CrB-type MoB: calculated and measured properties

Band gap. Calculations give 0.00 eV with LDA (VWN), 0.00 eV with GGA-PBEsol, 0.00 eV with PW91, 0.00 eV with r²SCAN, 0.00 eV with RPBE, 0.00 eV with AM05, 0.00 eV with PBEsol+DMFT, 0.00 eV with revTPSS, 0.00 eV with rev-vdW-DF2, 0.00 eV with TASK, 0.00 eV with vdW-DF-C09, 0.00 eV with LDA, 0.00 eV with GGA-PBE and 0.00 eV with HSE. Measurements give 0 eV (β, metallic, no gap).

Resistivity at 300 K. Calculations give 12.8 μΩ cm with r²SCAN and 12.55 μΩ cm with GGA-PBEsol. In the lab it is 25 μΩ cm (β, 298 K) and 24 μΩ cm (β).

Melting point. Calculations give 2686 K with r²SCAN. Measurements give 2600 °C, or 2873 K (β, orthorhombic) and 2550 °C, or 2823 K (β).